Simulation summary

spinel MgGa2O4, holes
functional: r2SCAN + spin-orbit coupling
absolute Seebeck coefficient S(T = 900 K) at doping level N = 1e+18 cm⁻³: 924 μV K⁻¹
absolute Seebeck coefficient S(T = 900 K) at doping level N = 1e+19 cm⁻³: 726 μV K⁻¹
absolute Seebeck coefficient S(T = 900 K) at doping level N = 1e+20 cm⁻³: 528 μV K⁻¹
absolute Seebeck coefficient S(T = 900 K) at doping level N = 1e+21 cm⁻³: 329 μV K⁻¹

CaVO2 [R-3m, rhombohedral], 300 K
functional: r2SCAN+U
cubic anharmonicity of the forces at classical thermal amplitudes as a percentage of the harmonic term: 15
percentage contribution of four-phonon processes to the scattering of heat-carrying phonons: 5
coherence contribution to lattice thermal conductivity in percent: 0.00

Cu2InGaS4 [I-4]
functional: DFT-r2SCAN
bandgap temperature coefficient dE_g/dT at 300 K: -0.25 meV/K
ΔE_g(ZPR): -79 meV
ΔE_g at 300 K relative to the static-lattice gap: -118 meV
thermal shift of the energy gap on going from 0 to 300 K: -39 meV
average high-frequency dielectric constant ε_∞: 7.90

TaS4 [C2/c], at 600 K
functional: r2SCAN+rVV10
lattice thermal conductivity: 3.4 W/m-K
phonon thermal conductivity of the isotopically pure crystal: 3.4 W/m-K
polycrystalline lattice thermal conductivity (100 nm grain size): 2.4 W/m-K
lattice component of thermal diffusivity: 1.9 mm²/s
isochoric volumetric heat capacity: 1.79 MJ/(m³ K)
anharmonic phonon line width in % of frequency (heat-capacity-weighted average): 2.4

MnGeF4 [Pmn21, orthorhombic]
functional: r2SCAN+U
theoretical minimum direct band gap: 4.19 eV

Pr(HCO2)3 [R3m, rhombohedral]
functional: DFT-r2SCAN
powder d_eff: 1.72 pm/V
maximum SHG coefficient d for parallel pump and harmonic polarizations: 2.47 pm/V
Miller's rule coefficient Δ: 0.247 pm/V

Ag2Cu2TiS4 [I-42m, tetragonal]
functional: DFT-r2SCAN
energy above the convex hull: 0.0 meV atom⁻¹
cohesion energy: 4.01 eV atom⁻¹
density: 4.82 g/cm^3

corundum-type Tm2S3
functional: DFT-r2SCAN
Tm phonon band center: 105 cm-1
S phonon band center: 234 cm-1

Mg2P2Se6 [C2/m, monoclinic], 600 K
functional: r2SCAN+rVV10
lattice thermal conductivity: 2.5 W/m-K
phonon thermal conductivity of the isotopically pure crystal: 2.5 W/m-K
polycrystalline lattice thermal conductivity (100 nm grain size): 1.8 W/m-K
lattice component of thermal diffusivity: 1.5 mm²/s
isochoric volumetric heat capacity: 1.67 MJ/(m³ K)
anharmonic phonon line width in % of frequency (heat-capacity-weighted average): 4.2

ZnBe3Te4 [P-43m], electrons
functional: r2SCAN + spin-orbit coupling
absolute Seebeck coefficient S(T = 600 K) at doping level N = 1e+18 cm⁻³: -529 μV K⁻¹
absolute Seebeck coefficient S(T = 600 K) at doping level N = 1e+19 cm⁻³: -342 μV K⁻¹
absolute Seebeck coefficient S(T = 600 K) at doping level N = 1e+20 cm⁻³: -206 μV K⁻¹
absolute Seebeck coefficient S(T = 600 K) at doping level N = 1e+21 cm⁻³: -89 μV K⁻¹

Na5Co2S4Br [I4mm, tetragonal]
functional: DFT-r2SCAN
upper limit of the phonon spectrum: 344 cm-1
highest LO phonon frequency at Γ: 334 cm-1
arithmetic mean of the phonon frequencies: 174 cm-1
Debye temperature from the first moment of the phonon density of states: 333 K
largest frequency gap in the phonon band structure: 22 cm-1
zero-point vibrational energy: 32.3 meV atom⁻¹

Sr2TaN3 [C2/c, monoclinic], 600 K
functional: DFT-r2SCAN
median mean free path Λ of thermal energy carriers: 7.1 nm
v_median of heat-carrying phonons: 2.2 km s⁻¹
median lifetime of heat-carrying phonons: 3.1 ps

La4O4SeS2 [Amm2, orthorhombic], 600 K
functional: DFT-r2SCAN
cutoff frequency for 50% of the phonon heat transport in 100 nm grains: 69 cm-1
cutoff frequency for 90% of the phonon heat transport in 100 nm grains: 279 cm-1

Ba2OTe [Cmcm, orthorhombic]
functional: r2SCAN+rVV10
lattice vibrational free energy at 50 K: 23 meV atom⁻¹
lattice vibrational free energy at 100 K: 16 meV atom⁻¹
lattice vibrational free energy at 200 K: -12 meV atom⁻¹
lattice vibrational free energy at 298 K: -51 meV atom⁻¹
lattice vibrational free energy at 600 K: -214 meV atom⁻¹
lattice vibrational free energy at 1000 K: -490 meV atom⁻¹

wurtzite LaN [P63mc, hexagonal]
functional: DFT-r2SCAN
remark: signs depend on the cell's orientation
e15 component of the piezoelectric stress tensor: -0.12 C/m2
e31 component of the piezoelectric stress tensor: -0.15 C/m2
e33 component of the piezoelectric stress tensor: 1.99 C/m2

BiAuOS [C2/m, monoclinic], electrons
functional: HSE06 + spin-orbit coupling
maximum power factor divided by relaxation time at 300 K: 1.9 ×10¹⁰ W/(m K² s)
maximum power factor divided by relaxation time at 600 K: 5.0 ×10¹⁰ W/(m K² s)
maximum power factor divided by relaxation time at 900 K: 9.0 ×10¹⁰ W/(m K² s)

Eu4OBr6 [P63mc, hexagonal]
functional: r2SCAN+rVV10 and HSE06
highest electromechanical coupling k² in the thickness-shear mode: 0.6 %
maximum effective transverse piezoelectric stress constant of a clamped thin film: 0.13 C/m2
maximum harvesting FOM (e_31,f)²/(ε_0ε_r): 0.21 GPa

LaGeS3 [P21/c, monoclinic], 600 K
functional: DFT-r2SCAN
a-axis lattice thermal conductivity of a single 100 nm grain: 0.64 W/m-K
b-axis lattice thermal conductivity of a single 100 nm grain: 0.75 W/m-K
κ_L along c in a single 100 nm grain: 0.65 W/m-K

Pr3TiSb5 [P63/mcm]
functional: DFT-r2SCAN
electron-phonon coupling strength: 0.43
proportion of the total e-ph coupling strength λ carried by the three lowest-lying branches: 11 %
T_c (superconducting, no 4f moments): 0.34 K
SC transition temperature including gap anisotropy in the absence of 4f moments: 0.42 K
McMillan estimate of T_c with the 4f electrons treated as non-magnetic: 0.40 K
T_c (Allen-Dynes, no 4f moments): 0.41 K

orthorhombic-I ZrO2 [Pbca], holes
functional: r2SCAN + spin-orbit coupling
absolute Seebeck coefficient S(T = 300 K) at doping level N = 1e+18 cm⁻³: 682 μV K⁻¹
absolute Seebeck coefficient S(T = 300 K) at doping level N = 1e+19 cm⁻³: 484 μV K⁻¹
absolute Seebeck coefficient S(T = 300 K) at doping level N = 1e+20 cm⁻³: 288 μV K⁻¹
absolute Seebeck coefficient S(T = 300 K) at doping level N = 1e+21 cm⁻³: 101 μV K⁻¹

SrMgGe2O6 [C2/c], holes
functional: HSE06 + spin-orbit coupling
remark: The holes are so heavy that they may hop rather than move in bands, which the calculation assumes
maximum power factor divided by relaxation time at 300 K: 14 ×10¹⁰ W/(m K² s)
maximum power factor divided by relaxation time at 600 K: 17 ×10¹⁰ W/(m K² s)
maximum power factor divided by relaxation time at 900 K: 18 ×10¹⁰ W/(m K² s)

RbSbB2O6 [Cc, monoclinic]
functional: DFT-r2SCAN
refractive index n for polarisation along θ = 46° from z, φ = 180° from x: 1.646
refractive index for light polarized along the b axis: 1.714
refractive index n for polarisation along θ = 44° from z, φ = 0° from x: 1.736

CuCdAlTe3 [Cm, monoclinic], holes
functional: HSE06 + spin-orbit coupling
absolute Seebeck coefficient S(T = 300 K) at doping level N = 1e+18 cm⁻³: 397 μV K⁻¹
absolute Seebeck coefficient S(T = 300 K) at doping level N = 1e+19 cm⁻³: 214 μV K⁻¹
absolute Seebeck coefficient S(T = 300 K) at doping level N = 1e+20 cm⁻³: 91 μV K⁻¹
absolute Seebeck coefficient S(T = 300 K) at doping level N = 1e+21 cm⁻³: 29 μV K⁻¹

full-Heusler Ru2TiSi, holes
functional: HSE06 + spin-orbit coupling
largest ratio of power factor to scattering time at 300 K with a thermopower of at least 100 μV/K in magnitude: 5.5 ×10¹⁰ W/(m K² s)

TlYTe2 [R-3m]
functional: r2SCAN+rVV10
mean Tl on-site force constant: 25 N/m
mean Y on-site force constant: 94 N/m
mean Te on-site force constant: 73 N/m

Sr2TiO(PO4)2 [Cc, monoclinic]
functional: DFT-r2SCAN
energy above the convex hull: 0.0 meV atom⁻¹
cohesion energy: 6.00 eV atom⁻¹
density: 4.18 g/cm^3

Sr2SnS3F2 [Pnma, orthorhombic]
functional: DFT-r2SCAN
Sr phonon band center: 123 cm-1
Sn phonon band center: 147 cm-1
S phonon band center: 226 cm-1
F phonon band center: 239 cm-1

Ca2TaMoO6 [C2/m, monoclinic]
functional: DFT-HSE06
high-frequency dielectric constant: 4.82
refractive index: 2.19
linear birefringence: 0.041
reflectivity below the band gap: 0.140
optical polarizability: 16.6 Å³ per formula unit

D019 Fe3Sn [P63/mmc, hexagonal]
functional: DFT-PBEsol
current-weighted electron mean free path at 300 K: 7.7 nm
conductivity spin polarization (σ_maj − σ_min)/(σ_maj + σ_min): 55 %

AgMgNiF6 [C2/c, monoclinic]
functional: r2SCAN+U and PBEsol+U
highest polar LO phonon frequency: 546 cm-1

La2NiRuO6 [P21/c]
functional: PBEsol+U
high-frequency dielectric constant: 6.47
lattice contribution to the permittivity ε_latt: 15.1
refractive index: 2.54
linear birefringence: 0.044
reflectivity below the band gap: 0.190
optical polarizability: 18.8 Å³ per formula unit

CdGa4Sb4Se [R3m]
functional: r2SCAN + spin-orbit coupling
remark: The undoped crystal's own electrons and holes change the coefficient by 10 μV/K or more up to 10¹⁸ per cm³ at 600 K and up to 10¹⁹ at 900 K, and the second set's often at heavier doping and lower temperature too. Those values, of which some even have their sign reversed, hang on the gap, and on giving electrons and holes the same relaxation time. r2SCAN usually makes a gap too narrow. HSE06 gives these bands a gap of 0.60 eV
intrinsic conductivity per unit relaxation time (σ/τ) at T = 300 K: 0.0035 ×10¹⁸ per Ω m s
intrinsic conductivity per unit relaxation time (σ/τ) at T = 600 K: 0.11 ×10¹⁸ per Ω m s
intrinsic conductivity per unit relaxation time (σ/τ) at T = 900 K: 0.47 ×10¹⁸ per Ω m s